LaCo9Si4(110) slab (space group No. 140) / PBEsol / work function: 3.60 eV
Ni5Zn(010) slab (space group No. 59) / r2SCAN / work function: 4.90 eV
Ti5NbNi4(130) slab (space group No. 83), spin-restricted / r2SCAN / work function: 4.21 eV
ScPt2Zn(331) slab (space group No. 225) / r2SCAN / work function: 4.35 eV
NdRuSi2(001) slab (space group No. 11) / r2SCAN / work function: 4.42 eV
cubic Laves phase LaNi2(100) slab, spin-restricted / r2SCAN / work function: 2.83 eV
Cr5Si3(100) slab (space group No. 140) / r2SCAN / work function: 3.85 eV
Pd2HgPb(110) slab (space group No. 225) / r2SCAN / work function: 4.42 eV
La2ZnO2(103) slab (space group No. 139) / r2SCAN / work function: 2.41 eV
Cr2Mn3H5(301) slab (space group No. 12) / r2SCAN / work function: 4.19 eV
TiC6(01-15) slab (space group No. 166) / r2SCAN / work function: 4.04 eV
MnRhBi3(010) slab (space group No. 65) / r2SCAN+rVV10 / work function: 4.04 eV
SrAl2Si2(01-11) slab (space group No. 164) / r2SCAN / work function: 3.46 eV
Rh2MnSi (space group Fm-3m), (331) surface / r2SCAN / work function: 4.38 eV
YCoSi2 (space group Cmcm), (061) surface, no spin / r2SCAN / work function: 3.96 eV
L10 NiPt(101) slab (space group No. 123) / r2SCAN / work function: 5.14 eV
Mn2Ga3(001) slab (space group No. 139) / r2SCAN / work function: 4.76 eV
Heusler Rh2MnGe(211) slab / r2SCAN / work function: 4.22 eV
Er3Ni4Ge4(114) slab (space group No. 71), spin-restricted / r2SCAN / work function: 3.92 eV
NdMn2Si2(105) slab (space group No. 139) / r2SCAN / work function: 3.63 eV
Nb6VGe (space group Pm-3), (111) surface / r2SCAN / work function: 3.56 eV
Fe3Ni2 (space group C2/m), (21-1) surface / PBEsol / work function: 5.09 eV
Co4Si7(01-12) slab (space group No. 166), spin-restricted / r2SCAN / work function: 5.06 eV
Mn2NiZn(331) slab (space group No. 225) / r2SCAN / work function: 4.18 eV
Ta3Fe3BiSb2(11-20) slab (space group No. 156), spin-restricted / PBEsol / work function: 4.28 eV
CrFe2P3(111) slab (space group No. 14) / r2SCAN / work function: 4.76 eV
Ti2VGa (space group Fm-3m), (210) surface / r2SCAN / work function: 3.85 eV
NbV2Mn6 (space group Fmmm), (133) surface / r2SCAN / work function: 4.35 eV
Co2CuAl3(103) slab (space group No. 123) / r2SCAN / work function: 4.75 eV
FeCo2B (space group Pnma), (011) surface / r2SCAN / work function: 4.45 eV
Ti2Al2C3O(01-13) slab (space group No. 164) / r2SCAN / work function: 4.65 eV
V6InGa (space group Pm-3), (201) surface / r2SCAN / work function: 3.98 eV